{"formula": "VWMo2Se8", "sg": "Imm2, no. 44", "xc": "vdW-DF-cx", "D(E) averaged from about 0.4 eV below to about 0.4 eV above EF [states/eV per atom]": 0.308}
{"formula": "Nb3Mo2WC2N4", "sg": "Cm, no. 8", "xc": "r2SCAN", "D(E) averaged from about 0.4 eV below to about 0.4 eV above EF [states/eV per atom]": 0.292}
{"formula": "PdSn3", "sg": "Cmce", "case": "+3% biaxial strain in the (100) plane, other dimensions held", "xc": "PBEsol", "D(E) averaged from about 0.4 eV below to about 0.4 eV above EF [states/eV per atom]": 0.390, "half-trace of the in-plane stress tensor (compression negative) [GPa]": 5.021}
{"formula": "LaNi3PtIn6", "sg": "Amm2, no. 38", "xc": "r2SCAN+rVV10", "D(E) averaged from about 0.4 eV below to about 0.4 eV above EF [states/eV per atom]": 0.424}
{"formula": "CoPd2RuGe8", "sg": "C2, no. 5", "xc": "r2SCAN", "D(E) averaged from about 0.4 eV below to about 0.4 eV above EF [states/eV per atom]": 0.316}
{"formula": "La3GeS2", "sg": "C2/c, no. 15", "xc": "vdW-DF3-opt2", "D(E) averaged from about 0.4 eV below to about 0.4 eV above EF [states/eV per atom]": 0.365}
{"formula": "LaRuC2", "sg": "P41", "xc": "MS1", "D(E) averaged from about 0.4 eV below to about 0.4 eV above EF [states/eV per atom]": 0.510}
{"formula": "Y8C2BiAs3", "sg": "Amm2, no. 38", "case": "keeping the Y8C2BiSb3 lattice", "xc": "r2SCAN+SOC", "D(E) averaged from about 0.4 eV below to about 0.4 eV above EF [states/eV per atom]": 0.717}
{"formula": "Sn2W2S3Se5", "sg": "P3m1, no. 156", "xc": "r2SCAN+rVV10", "D(E) averaged from about 0.4 eV below to about 0.4 eV above EF [states/eV per atom]": 0.267}
{"formula": "AlInBi4Se8", "sg": "P2/m, no. 10", "xc": "PBEsol+D3(BJ)", "D(E) averaged from about 0.4 eV below to about 0.4 eV above EF [states/eV per atom]": 0.379}
{"formula": "Al10N8AsP", "sg": "C222", "xc": "TPSS", "D(E) averaged from about 0.4 eV below to about 0.4 eV above EF [states/eV per atom]": 0.092}
{"formula": "ZrTiN2", "sg": "P2/m, no. 10", "xc": "mBEEF", "D(E) averaged from about 0.4 eV below to about 0.4 eV above EF [states/eV per atom]": 0.434}
{"formula": "Co6PtGe4", "sg": "P3m1, no. 156", "case": "(0001)-plane biaxial strain: +3%", "xc": "LDA", "D(E) averaged from about 0.4 eV below to about 0.4 eV above EF [states/eV per atom]": 1.193, "spin polarisation in the vicinity of the Fermi level [%]": -32.90, "largest local magnetic moment (spin contribution) [μ_B]": 1.292}
{"formula": "Nb4Mo8IrRh3", "sg": "Cm", "xc": "optB88-vdW", "D(E) averaged from about 0.4 eV below to about 0.4 eV above EF [states/eV per atom]": 1.112}
{"formula": "Y3Co7Ru2", "sg": "R-3m, no. 166", "xc": "HSE06", "D(E) averaged from about 0.4 eV below to about 0.4 eV above EF [states/eV per atom]": 0.366, "spin polarisation in the vicinity of the Fermi level [%]": -9.40, "largest local magnetic moment (spin contribution) [μ_B]": 2.169}
{"formula": "V3Ni2", "sg": "C2/c, no. 15", "xc": "r2SCAN+rVV10", "D(E) averaged from about 0.4 eV below to about 0.4 eV above EF [states/eV per atom]": 1.142}
{"formula": "Re3P", "sg": "I-4", "xc": "PBEsol", "D(E) averaged from about 0.4 eV below to about 0.4 eV above EF [states/eV per atom]": 0.665}
{"formula": "NbGa12", "sg": "Im-3, no. 204", "xc": "LDA", "D(E) averaged from about 0.4 eV below to about 0.4 eV above EF [states/eV per atom]": 0.427}
{"formula": "NbRu5CoAl5", "sg": "I-4m2, no. 119", "xc": "r2SCAN", "D(E) averaged from about 0.4 eV below to about 0.4 eV above EF [states/eV per atom]": 0.531}
{"formula": "Zr3Bi2Sb", "sg": "Cmcm, no. 63", "xc": "SOGGA", "D(E) averaged from about 0.4 eV below to about 0.4 eV above EF [states/eV per atom]": 0.635}
{"formula": "Hf7ZrC2N2", "sg": "Pmm2", "xc": "HSE06", "D(E) averaged from about 0.4 eV below to about 0.4 eV above EF [states/eV per atom]": 0.341}
{"formula": "Cr2ZrTiN4", "sg": "C2/m, no. 12", "case": "spin spiral with a rotation angle of 120°", "xc": "LDA", "D(E) averaged from about 0.4 eV below to about 0.4 eV above EF [states/eV per atom]": 0.724, "largest local magnetic moment (spin contribution) [μ_B]": 1.339, "energy relative to the ferromagnetically initialized state [meV per Cr atom]": 158.8}
{"formula": "Pt7Ni", "sg": "Fm-3m", "case": "spins ferromagnetic", "xc": "LDA", "D(E) averaged from about 0.4 eV below to about 0.4 eV above EF [states/eV per atom]": 1.496, "spin polarisation in the vicinity of the Fermi level [%]": -18.22, "largest local magnetic moment (spin contribution) [μ_B]": 0.832}
{"formula": "Mn2FePd9", "sg": "P-3m1, no. 164", "xc": "rVV10", "D(E) averaged from about 0.4 eV below to about 0.4 eV above EF [states/eV per atom]": 0.893, "spin polarisation in the vicinity of the Fermi level [%]": -6.88, "largest local magnetic moment (spin contribution) [μ_B]": 3.821}